Simulation summary

PBEsol+D3 run on carbon dioxide (CO₂) (space group Pbcn) finished: theoretical energy gap = 7.9 eV
PBEsol run on AsCaMgPSr (space group Cmc2₁) finished: theoretical minimum direct band gap = 1.245 eV
PBEsol run on AlBN₂ (space group P4̄m2) finished: static dielectric constant κ = 10
HSE06 run on Ga₂O₈Sc₂Sn (space group C2/m) finished: theoretical energy gap = 4.9 eV